Calculated properties

At the PBE0-D3(BJ)/SMD//B3LYP-D4 level, aqueous Mo-O scission with OH⁻ as the etching species (MoO<sub>2</sub>(OH)-OMoO<sub>2</sub>OH cluster for MoO<sub>3</sub>) (hydrolysis reaction, 3 additional explicit waters, etchant concentration 1 mol/L) (remark: this method missed its lab check; the change with temperature is unreliable; the metal has fewer neighbors than in many solids, so may react far more easily than its film; the metal may hold too few waters; ωB97M-V's barriers on metals are below measured ones; forms with a further bridge, which can be much lower, were left out) shows a log10 of the pseudo-first-order Eyring rate constant per bond in s⁻¹ at 80 °C and 1 mol/L etchant of 10.3.
At the LC-ωPBE-D3(BJ)/SMD//B3LYP-D4 level, the aqueous cleavage of the Ti-N bond of Ti(NH2)3-NHTi(NH2)3 (a cluster model of a nitrogen-rich nitride of Ti) by HF2⁻ (with 3 extra explicit water molecules and 1 M etchant, route where the new group first attaches to the metal) (remark: this method missed its lab check; rough, as its top isn't a saddle; the metal has fewer neighbors than in many solids, so may react far more easily than its film; the metal may hold too few waters; ωB97M-V's barriers on metals are below measured ones; forms with a further bridge, which can be much lower, were left out) shows a log10 of the pseudo-first-order Eyring rate constant per bond in s⁻¹ at 25 °C and 1 mol/L etchant of 4.0.
At the PBE0-D3(BJ)/SMD//B3LYP-D4 level, Si-H cleavage by NH<sub>2</sub>O⁻(aq) in SiH<sub>3</sub>-H (explicit solvation by 3 further H2O, 1 mol dm⁻³ etchant, by an associative mechanism) (remark: this method missed its lab check; the change with temperature is unreliable) shows a log10 of the pseudo-first-order Eyring rate constant per bond in s⁻¹ at 80 °C and 1 mol/L etchant of 2.2.
At the r²SCAN-D4/SMD//B3LYP-D4 level, the aqueous oxidation of the Ge-Ge bond of GeH2(GeH3)-GeH3 (a cluster model of germanium) by HO2⁻ (no further explicit waters, etchant at 1 mol/L, one-step oxidation) (remark: this method missed its lab check; the change with temperature is unreliable; with so few waters the barrier may be far off; ωB97M-V's barriers for Ge and SiGe are far above those from measured etch rates) shows a log10 of the pseudo-first-order Eyring rate constant per bond in s⁻¹ at 80 °C and 1 mol/L etchant of 5.2.
According to LC-ωPBE-D3(BJ)/SMD//B3LYP-D4, the aqueous oxidation of the Si-H bond of Si(SiH<sub>3</sub>)(OH)<sub>2</sub>-H (a cluster model of silicon) by H<sub>2</sub>O<sub>2</sub> with HF (microsolvated by 3 additional waters, 1 M etchant with its components preassociated, oxidation via a stepwise route) (remark: this method missed its lab check; the change with temperature is unreliable) has a log₁₀(k<sub>TST</sub>/s⁻¹) per bond (80 °C, [preassociated etchant] = 1 M) of -8.2.
According to PBE0-D3(BJ)/SMD//B3LYP-D4, the aqueous cleavage of the Si-O bond of Si(CH2NH2)(OH)2-OSiH3 (a cluster model of a low-k film or a silane's monolayer) by HF with H3O⁺ (3 further explicit waters, etchant at 1 mol/L, its parts already together, associative path) (remark: this method missed its lab check; the change with temperature is unreliable) has a log₁₀(k<sub>TST</sub>/s⁻¹) per bond (80 °C, [preassociated etchant] = 1 M) of 8.5.
At the PBE0-D3(BJ)/SMD//B3LYP-D4 level, Si–N bond cleavage by aqueous HF<sub>2</sub>⁻ in the silicon nitride cluster model Si(NH<sub>2</sub>)<sub>3</sub>-NH<sub>2</sub> (explicit solvation by 2 further H2O, 1 mol dm⁻³ etchant, by an associative mechanism) (remark: this method missed its lab check; the change with temperature is unreliable; ωB97M-V's Si-N barriers are far below those from measured etch rates) shows a log10 of the pseudo-first-order Eyring rate constant per bond in s⁻¹ at 80 °C and 1 mol/L etchant of 4.6.
At the PBE0-D3(BJ)/SMD//B3LYP-D4 level, the aqueous cleavage of the Ti-O bond of Ti(OH)3-OTi(OH)3 (a cluster model of TiO2) by HF2⁻ (no further explicit waters, etchant at 1 mol/L, a path on which the metal first binds the new group) (remark: this method missed its lab check; the change with temperature is unreliable; the metal has fewer neighbors than in many solids, so may react far more easily than its film; the metal may hold too few waters; with so few waters the barrier may be far off; ωB97M-V's barriers on metals are below measured ones; forms with a further bridge, which can be much lower, were left out) shows a log10 of the pseudo-first-order Eyring rate constant per bond in s⁻¹ at 80 °C and 1 mol/L etchant of 5.0.
At the ωB97M-V/C-PCM//B3LYP-D4 level, the aqueous cleavage of the Si-H bond of Si(OH)-H on an edge of a ten-atom cage cut from silicon and capped with H, as on a (100) face (a cluster model of silicon) by HF with H3O⁺ (3 further explicit waters, etchant at 1 mol/L, its parts already together, associative path) (remark: this method missed its lab check; the change with temperature is unreliable) shows a log₁₀(k<sub>TST</sub>/s⁻¹) per bond (80 °C, [preassociated etchant] = 1 M) of -1.6.
According to ωB97M-V/C-PCM//B3LYP-D4, the aqueous reaction Si(CH<sub>3</sub>)(OH)<sub>2</sub>-OSiH<sub>3</sub> + H2O (Si–O cleavage, low-k organosilicate cluster model) (extra explicit H2O: 2, medium: pure water, mechanism: associative) (remark: this method missed its lab check; the change with temperature is unreliable) has a common logarithm of the transition-state theory (TST) rate per bond per second in pure water at 80 °C of -7.2 and a common logarithm of the transition-state theory (TST) rate per bond per second in pure water at 160 °C of -5.4.
According to ωB97M-V/C-PCM//B3LYP-D4, the cleavage of the Si-N bond in SiF3-NHSi(OH)3 (a Si3N4 model cluster) by aqueous F⁻ (associative attack at 1 molar etchant, with 3 more water molecules included explicitly) (remark: this method missed its lab check; the change with temperature is unreliable; ωB97M-V's Si-N barriers are far below those from measured etch rates) has a log10 of the pseudo-first-order Eyring rate constant per bond in s⁻¹ at 80 °C and 1 mol/L etchant of 5.2.
According to LC-ωPBE-D3(BJ)/SMD//B3LYP-D4, the wet-etch reaction in which aqueous OH⁻ breaks the Ge-Ge bond of germanium modeled as a GeH<sub>2</sub>(GeH<sub>3</sub>)-GeH<sub>3</sub> cluster (1 extra explicit H2O, 1 M etchant, direct path, no adduct) (remark: this method missed its lab check; the change with temperature is unreliable; with so few waters the barrier may be far off; ωB97M-V's barriers for Ge and SiGe are far above those from measured etch rates) has a log10 of the pseudo-first-order Eyring rate constant per bond in s⁻¹ at 80 °C and 1 mol/L etchant of -2.9.
At the ωB97M-V/C-PCM//B3LYP-D4 level, HF<sub>2</sub>⁻-induced Si–N bond scission at the Si(NH<sub>2</sub>)<sub>2</sub>-NH unit of the silicon nitride model ring Si(NH<sub>2</sub>)<sub>2</sub>NH(SiH<sub>2</sub>NH)<sub>3</sub> in water (explicit solvation by 3 further H2O, 1 mol dm⁻³ etchant, by an associative mechanism) (remark: this method missed its lab check; the change with temperature is unreliable; probably overstates the barrier, as another protonated group would leave first; ωB97M-V's Si-N barriers are far below those from measured etch rates) shows a log10 of the pseudo-first-order Eyring rate constant per bond in s⁻¹ at 80 °C and 1 mol/L etchant of 2.5.
At the r²SCAN-D4/SMD//B3LYP-D4 level, aqueous Ti-O scission with HF<sub>2</sub>⁻ as the etching species (TiF<sub>3</sub>-OTi(OH)<sub>3</sub> cluster for TiO<sub>2</sub>) (with 3 extra explicit water molecules and 1 M etchant, route where the new group first attaches to the metal) (remark: this method missed its lab check; the change with temperature is unreliable; the metal has fewer neighbors than in many solids, so may react far more easily than its film; the metal may hold too few waters; ωB97M-V's barriers on metals are below measured ones; forms with a further bridge, which can be much lower, were left out) shows a log10 of the pseudo-first-order Eyring rate constant per bond in s⁻¹ at 80 °C and 1 mol/L etchant of 3.7.
According to PBE0-D3(BJ)/SMD//B3LYP-D4, the aqueous cleavage of the Si-Si bond of SiH2(SiH3)-SiH3 (a cluster model of silicon) by HF2⁻ (4 further explicit waters, etchant at 1 mol/L, associative path) (remark: this method missed its lab check; the change with temperature is unreliable) has a log10 of the pseudo-first-order Eyring rate constant per bond in s⁻¹ at 80 °C and 1 mol/L etchant of -4.6.
According to DLPNO-CCSD(T)/CBS//B3LYP-D4 plus ωB97M-V/SMD solvation, Si-H bond oxidation by H<sub>2</sub>O<sub>2</sub> in aqueous solution (Si cluster model SiH(SiH<sub>3</sub>)F-H) (stepwise oxidative pathway, 1 M etchant, 3 added explicit waters) (remark: this method missed its lab check; the change with temperature is unreliable) has a log10 of the pseudo-first-order Eyring rate constant per bond in s⁻¹ at 80 °C and 1 mol/L etchant of -5.1.
At the LC-ωPBE-D3(BJ)/SMD//B3LYP-D4 level, the aqueous cleavage of the Mo-O bond of MoO2(OH)-OMoO2OH (a cluster model of MoO3) by HF (4 further explicit waters, etchant at 1 mol/L, a path on which the metal first binds the new group) (remark: this method missed its lab check; the change with temperature is unreliable; the metal has fewer neighbors than in many solids, so may react far more easily than its film; the metal may hold too few waters; ωB97M-V's barriers on metals are below measured ones; forms with a further bridge, which can be much lower, were left out) shows a log10 of the pseudo-first-order Eyring rate constant per bond in s⁻¹ at 80 °C and 1 mol/L etchant of 4.7.
At the ωB97M-V/C-PCM//B3LYP-D4 level, the splitting of the B–O bond of BF<sub>2</sub>-OSi(OH)<sub>3</sub> (a molecular model of borosilicate glass) on reaction with H<sub>3</sub>PO<sub>4</sub> in water (explicit solvation by 3 further H2O, 1 mol dm⁻³ etchant, by an associative mechanism) (remark: this method missed its lab check; rough, as its top isn't a saddle) shows a log10 of the pseudo-first-order Eyring rate constant per bond in s⁻¹ at 25 °C and 1 mol/L etchant of -0.9.
According to ωB97M-V/SMD//B3LYP-D4, the aqueous oxidation of the Ga-P bond of Ga(OH)2(H2O)-PH2 (a cluster model of GaP) by H2O2 with H3O⁺ (3 further explicit waters, etchant at 1 mol/L, its parts already together, multistep oxidation) (remark: this method missed its lab check; probably too high, as this functional overestimates saddles with a long O-O bond; the metal has fewer neighbors than in many solids, so may react far more easily than its film; the metal may hold too few waters; ωB97M-V's barriers on metals are below measured ones) has a log₁₀(k<sub>TST</sub>/s⁻¹) per bond (25 °C, [preassociated etchant] = 1 M) of -4.7.
According to LC-ωPBE-D3(BJ)/SMD//B3LYP-D4, Si–Si bond cleavage in the SiGe cluster model SiF<sub>3</sub>-Si(GeH<sub>3</sub>)<sub>3</sub> by OH⁻ in aqueous solution (explicit solvation by 3 further H2O, 1 mol dm⁻³ etchant, by an associative mechanism) (remark: this method missed its lab check; the change with temperature is unreliable) has a log10 of the pseudo-first-order Eyring rate constant per bond in s⁻¹ at 80 °C and 1 mol/L etchant of 1.6.
According to PBE0-D3(BJ)/SMD//B3LYP-D4, aqueous Si-O scission with HF<sub>2</sub>⁻ as the etching species (Si(OSiH<sub>3</sub>)F<sub>2</sub>-OSiH<sub>3</sub> cluster for SiO<sub>2</sub>) (explicit solvation by 6 further H2O, 1 mol dm⁻³ etchant, by an associative mechanism) (remark: this method missed its lab check; the change with temperature is unreliable) has a log10 of the pseudo-first-order Eyring rate constant per bond in s⁻¹ at 80 °C and 1 mol/L etchant of 5.0.
At the ωB97M-V/C-PCM//B3LYP-D4 level, the aqueous cleavage of the Sc-O bond of Sc(OH)F(H2O)-OSc(OH)2(H2O) (a cluster model of Sc2O3) by H3PO4 (3 further explicit waters, etchant at 1 mol/L, a path on which the metal first binds the new group) (remark: this method missed its lab check; the change with temperature is unreliable; the metal has fewer neighbors than in many solids, so may react far more easily than its film; the metal may hold too few waters; ωB97M-V's barriers on metals are below measured ones; forms with a further bridge, which can be much lower, were left out) shows a log10 of the pseudo-first-order Eyring rate constant per bond in s⁻¹ at 80 °C and 1 mol/L etchant of 3.4 and a log10 of the pseudo-first-order Eyring rate constant per bond in s⁻¹ at 160 °C and 1 mol/L etchant of 5.0.
At the ωB97M-V/SMD//B3LYP-D4 level, Ge–O scission in GeH<sub>3</sub>-OH(aq) by F⁻(aq) (explicit solvation by 3 further H2O, 1 mol dm⁻³ etchant, by an associative mechanism) (remark: this method missed its lab check; the change with temperature is unreliable; rough, as its top isn't a saddle) shows a log10 of the pseudo-first-order Eyring rate constant per bond in s⁻¹ at 80 °C and 1 mol/L etchant of -1.2.
At the ωB97M-V/C-PCM//B3LYP-D4 level, the aqueous-phase HF<sub>2</sub>⁻ + Si(OH)<sub>3</sub>-SiH<sub>2</sub>CH<sub>3</sub> step cleaving the Si-Si bond (cluster representation of carbon-doped silicon) (explicit solvation by 3 further H2O, 1 mol dm⁻³ etchant, by an associative mechanism) (remark: this method missed its lab check; the change with temperature is unreliable) shows a log10 of the pseudo-first-order Eyring rate constant per bond in s⁻¹ at 80 °C and 1 mol/L etchant of -1.2.